## H1 Lu1 O1 (R-3m)
GAM results
me*: 0.77 mₑ

## B3 In1 N4 (Amm2), (010)-plane biaxial strain: -0.75%
PBEsol results
remark: doubtful: two programs disagree under PBEsol
me*: 0.38 mₑ

## C10H6Te2 (P-1)
rVV10 results
remark: doubtful: the cell isn't fully relaxed
me*: 1.58 mₑ

## CsRbSn2O3 (R-3m), +1.2% shear strain between [1-100] and [0001]
r2SCAN results
me*: 0.32 mₑ

## Hf1 S7 Se3 Sn4 (P3m1)
SOGGA results
me*: 0.43 mₑ

## C28H24N2O4S4 (P-1), under 2 GPa pressure
rVV10 results
remark: doubtful: the cell isn't fully relaxed
me*: 1.65 mₑ

## C12H14Cl4N4O2Pt (P-1), under 6 GPa pressure
GLLB-SC results
me*: 2.43 mₑ

## Cd1 O8 Sr1 W2 (I-4)
r2SCAN results
me*: 0.94 mₑ

## Rb4KNaBi2 (P-6m2)
r2SCAN results
remark: doubtful: the gap is so narrow that the bands may be inverted
me*: 0.10 mₑ

## C8H8Br4 (P21/c), (001)-plane biaxial strain: +2.25%
rVV10 results
remark: doubtful
me*: 3.18 mₑ

## In2AlB2N5 (R3m)
MS0 results
me*: 0.23 mₑ

## Ba1 F1 Ge1 K1 O3 (P-6m2)
r2SCAN results
me*: 0.57 mₑ